Calculated properties

Crystal, Case, Theory, Remark, Quadrupole coupling C_Q of ¹⁷O [MHz]
amorphous phase of In-Ga-Zn-O with 1:4:1 cation stoichiometry, "O atom (bonded to 2 Ga and 1 Zn; 3.94 Å from the defect) at interstitial H (charge +1; as a hydroxyl; nearest metals Ga at 2.3 Å, Ga at 2.4 Å, Zn at 2.5 Å, Zn at 2.6 Å and Ga at 3.1 Å)", HSE06 on r2SCAN geometries, "such values missed their lab check; a learned potential made the glass; the sign means little, as η is near 1", 4.65
amorphous In-Ga-Zn oxide (In:Ga:Zn = 2:1:3), "O atom (bonded to 4 Zn at 1.88 to 1.99 Å), defect-free, quenched sample 6", r2SCAN with semicore states, such values missed their lab check; a learned potential made the glass, 1.54